{"compound": "cubic CsNaNiF6", "space_group": "F-43m", "method": "DFT-PBE", "volume [Å^3/atom]": 18.2}
{"compound": "trigonal Ba2Bi2Se5", "space_group": "P-3m1", "method": "rev-vdW-DF2", "volume [Å^3/atom]": 32.0}
{"compound": "tetragonal Pb2ZrTiO6 (PZT 50/50)", "space_group": "P4mm", "system": "(001) in-plane biaxial strain of -3%, no out-of-plane cell relaxation", "method": "revPBE", "remark": "doubtful: it includes the strain energy of another functional's geometry", "E_strain [meV/atom]": 37.14}
{"compound": "tetragonal CdMnSe2", "space_group": "I-42d", "method": "SevenNet-0 (machine-learned potential)", "remark": "without LO-TO splitting", "highest optical phonon frequency at Γ [cm^-1]": 210}
{"compound": "monoclinic ZrTi5N6", "space_group": "C2/m", "method": "DFT-PBE", "frequency of the lowest Γ-point optical mode (negative values denote imaginary frequencies) [cm^-1]": 163.9}
{"compound": "orthorhombic Mg2Cd2SeTe3", "space_group": "Fmm2", "method": "DFT-r2SCAN", "volume [Å^3/atom]": 32.6}
{"compound": "Pb2SnI6", "space_group": "P3m1", "system": "+4.5% biaxial strain in the (0001) plane, other dimensions held", "method": "PBE0@PBE", "calculated band gap [eV]": 3.23}
{"compound": "tetragonal Bi2O2Se (bismuth oxyselenide)", "space_group": "I4/mmm", "system": "-4.5% strain applied along the [001] axis", "method": "DFT-PBEsol", "E_strain [meV/atom]": 13.67, "stress along the uniaxial loading direction (positive for tension) [GPa]": -5.233}